First-principles data

formula  case  functional  remark  result
In-doped PtSi(110)/Si(111) interface (In on Si site)  1.3×10¹⁴ per cm²  hybrid DFT (HSE06)  an idealized interface; the same calculation in r2SCAN failed its lab check  energy on the substitutional site in the interior of Si relative to the main interface site 2.20 eV; relative energy (Si site in the 3rd Si atomic layer vs. main interface site) 1.79 eV; energy on the Si site in the first atomic layer of PtSi relative to the main interface site 0.00 eV; relative energy (Si site in bulk-like PtSi vs. main interface site) 0.92 eV
Pt/β-Ga₂O₃ junction, Pt(110) on β-Ga₂O₃(100), with N_O at the interface  1.89×10¹⁴ per cm²  DFT (r2SCAN)  a nearly equal site gives another shift; an idealized interface; this method failed its lab check on Si and Ge  relative energy of a dopant substituting for O in bulk beta-Ga₂O₃ (main interface site = 0) 1.64 eV; E(O site, 6th atomic layer of β-Ga₂O₃) − E(main interface site) 1.73 eV; substitutional site energy on the O sublattice in the fifth atomic layer of β-Ga₂O₃, with the main interface site as zero 1.48 eV; relative energy of the impurity substituting for O in the first β-Ga₂O₃ atomic layer, referenced to the main interface site 0.00 eV
Te_Ge or Te_Si at the Si₀.₅Ge₀.₅/Si(001) interface  1.69×10¹⁴ per cm²  DFT (r2SCAN)  the alloy is an ordered stand-in  relative energy (Si site in bulk-like Si₀.₅Ge₀.₅ vs. main interface site) 0.09 eV; relative energy (Ge site in bulk-like Si₀.₅Ge₀.₅ vs. main interface site) 0.14 eV
Pt in place of Ni at the interface of NiSi2(001) on Si(001)  1.69×10¹⁴ per cm²  hybrid DFT (HSE06)  this method puts another site lower; an idealized interface; the same calculation in r2SCAN failed its lab check  energy on the Ni site in the first atomic layer of NiSi₂ relative to the main interface site 0.00 eV; energy difference (Ni site in the 3rd atomic plane of NiSi₂ minus main interface site) -0.10 eV; relative energy (Ni site in bulk-like NiSi₂ vs. main interface site) 0.02 eV
substitutional Si on the Al, Ga or In site at the In₀.₅Al₀.₅As/In₀.₅Ga₀.₅As(001) heterointerface  1.44×10¹⁴ per cm²  hybrid DFT (HSE06)  -  relative energy (In site in bulk-like In₀.₅Ga₀.₅As vs. main interface site) -0.02 eV; relative energy E_rel at the indium site in the 4th atomic plane of In₀.₅Ga₀.₅As (main interface site as reference) 0.00 eV; dopant energy on the In lattice site in the second In₀.₅Ga₀.₅As atomic layer from the interface, relative to the primary interface site 0.01 eV; relative energy (In site in bulk-like In₀.₅Al₀.₅As vs. main interface site) 0.20 eV
Sb-doped WSi₂(110)/Si(111) interface (Sb on Si site)  1.95×10¹⁴ per cm²  hybrid DFT (HSE06)  a nearly equal site gives another shift; the contact is strongly strained; an idealized interface; the same calculation in r2SCAN failed its lab check  energy on the substitutional site in the interior of Si relative to the main interface site 0.71 eV; relative energy (Si site in the 3rd Si atomic layer vs. main interface site) 0.29 eV; energy at the substitutional site in the second Si atomic layer relative to the main interface site 0.00 eV; energy difference ΔE for Si-site substitution in the first Si atomic layer, measured from the main interface site 0.14 eV; relative energy (Si site in bulk-like WSi₂ vs. main interface site) 2.67 eV
Ti in place of Si at the interface of SiO2 on Si(001), abrupt model  1.69×10¹⁴ per cm²  DFT (r2SCAN)  another sort of site lies lower; energies inside the oxide are probably several eV too high; an idealized interface; this method failed its lab check  relative energy (Si site in bulk-like SiO₂ vs. main interface site) 0.21 eV
C replacing Si at the interface between Si(001) and SiO₂, abrupt interface structure  1.69×10¹⁴ per cm²  DFT (r2SCAN)  energies inside the oxide are probably several eV too high; an idealized interface; this method failed its lab check  energy on the substitutional site in the interior of Si relative to the main interface site 0.86 eV; energy change on moving the solute from the main interface site to a substitutional site in the 6th Si atomic layer 0.80 eV; relative energy (Si site in the 3rd Si atomic layer vs. main interface site) 0.82 eV; energy at the substitutional site in the second Si atomic layer relative to the main interface site 0.00 eV; energy difference ΔE for Si-site substitution in the first Si atomic layer, measured from the main interface site 4.08 eV; relative energy (Si site in bulk-like SiO₂ vs. main interface site) 6.22 eV
S-doped TiSi(001)/Si(111) interface (S on Si site)  1.95×10¹⁴ per cm²  hybrid DFT (HSE06)  the contact is strongly strained; a lone dopant may differ; an idealized interface; the same calculation in r2SCAN failed its lab check  energy on the substitutional site in the interior of Si relative to the main interface site 1.69 eV; relative energy (Si site in the 3rd Si atomic layer vs. main interface site) 1.87 eV; energy on the Si site in the first atomic layer of TiSi relative to the main interface site 0.00 eV; relative energy (Si site in bulk-like TiSi vs. main interface site) 1.09 eV
NiGe(001)/Ge(001) interface with Ti substituted for Ni  1.03×10¹⁴ per cm²  hybrid DFT (HSE06)  the contact is strongly strained; an idealized interface; the same calculation in r2SCAN failed its lab check  ΔE vs. main interface site (replacing Ni, NiGe atomic layer 5) 0.00 eV; relative energy (Ni site in bulk-like NiGe vs. main interface site) 1.32 eV
Ni-site Ti at the interface of NiSi₀.₅Ge₀.₅(10-1) with Si₀.₅Ge₀.₅(111)  1.88×10¹⁴ per cm²  DFT (r2SCAN)  a lone dopant may differ; an idealized interface; this method failed its lab check  dopant energy on the Ni lattice site in the second NiSi₀.₅Ge₀.₅ atomic layer from the interface, relative to the primary interface site 0.00 eV; relative energy (Ni site in bulk-like NiSi₀.₅Ge₀.₅ vs. main interface site) 1.12 eV
Ga in place of Si at the interface of Sc3Si5(11-20) on Si(001)  1.12×10¹⁴ per cm²  DFT (r2SCAN)  a lone dopant may differ; an idealized interface; this method failed its lab check  energy on the substitutional site in the interior of Si relative to the main interface site 1.06 eV; E(Si site, 7th Si atomic layer) − E(main interface site) 0.86 eV; relative energy (Si site in the 3rd Si atomic layer vs. main interface site) 0.41 eV; energy at the substitutional site in the second Si atomic layer relative to the main interface site 0.14 eV; energy difference ΔE for Si-site substitution in the first Si atomic layer, measured from the main interface site 0.00 eV; energy on the Si site in the first atomic layer of Sc₃Si₅ relative to the main interface site 0.19 eV
interstitial O at the GaAs/Ge(110) interface  1.46×10¹⁴ per cm²  hybrid DFT (HSE06)  -  relative energy of an interstitial in bulk germanium (main interface site as zero) 0.22 eV; energy at an interstitial site in the interface with respect to the main interfacial site 0.00 eV; ΔE (interstitial in GaAs interior minus main interface site) 0.70 eV
substitutional As at the SiO₂/Si(001) interface, Si site, dimer model  1.69×10¹⁴ per cm²  DFT (r2SCAN)  energies inside the oxide are probably several eV too high; an idealized interface; this method failed its lab check  relative energy (O site in bulk-like SiO₂ vs. main interface site) 1.35 eV
chlorine interstitial at the NiSi(101)/Si(111) interface  1.95×10¹⁴ per cm²  DFT (r2SCAN)  another sort of site lies lower; a lone dopant may differ; an idealized interface; this method failed its lab check  relative energy of an interstitial in bulk silicon (main interface site as zero) 2.23 eV; energy on the Si site in the first atomic layer of NiSi relative to the main interface site -1.08 eV; energy at an interstitial site in the interface with respect to the main interfacial site 0.00 eV; ΔE (interstitial in NiSi interior minus main interface site) 4.54 eV; relative energy (Si site in bulk-like NiSi vs. main interface site) 2.29 eV
type-B CoSi₂ contact on Si(111), CoSi₂(111)∥Si(111), with As dopant atoms on interfacial Si sites  1.95×10¹⁴ per cm²  DFT (r2SCAN)  the contact is strongly strained; an idealized interface; this method failed its lab check  relative energy (Si site in bulk-like CoSi₂ vs. main interface site) 1.02 eV